First-principles data

[r2SCAN] VMn2C (space group Pnma), (021) surface: E_surf = 2.10 J m⁻²
[r2SCAN] KCo2Te2 (space group Cmcm), (001) surface (remark: may be polar): E_surf = 0.58 J m⁻²
[r²SCAN+rVV10] K₂Sb₂Te₃ (space group R-3m, No. 166), (11-26) face (remark: perhaps lowered by a distortion): E_surf = 0.02 J m⁻²
[r2SCAN] Tc2Al (space group I4/mmm), (107) surface: E_surf = 2.98 J m⁻²
[r2SCAN] MgTi₂Se₃ (space group P6₃/mmc, No. 194), (10-11) face (remark: perhaps lowered by a distortion): E_surf = 0.70 J m⁻²
[r2SCAN] Y₂NiAs₂ (space group P6₃/mmc, No. 194), (10-13) face, without spin polarization: E_surf = 1.28 J m⁻²
[r²SCAN+U] MnFeF₅ (space group C2/c, No. 15), (001) face: E_surf = 0.49 J m⁻²
[r2SCAN] Ti4Mn2InAl (space group P-4m2), (211) surface: E_surf = 1.99 J m⁻²
[r2SCAN] NaIn3 (space group Pnma), (110) surface: E_surf = 0.45 J m⁻²
[r2SCAN] LiLu(NO₃)₄ (space group P1, No. 1), (001) face (remark: may be polar): E_surf = 0.11 J m⁻²
[r2SCAN] Cs₅AuSn₄ (space group I-4, No. 82), (100) face: E_surf = 0.15 J m⁻²
[r2SCAN] Hf₂Si (space group Fddd, No. 70), (100) face: E_surf = 2.30 J m⁻²